Computed values

With DFT-r2SCAN, we obtain for AuRhSr$_2$ [Amm2] a ρλ along the worst axis of 112 ×10⁻¹⁶ Ω m².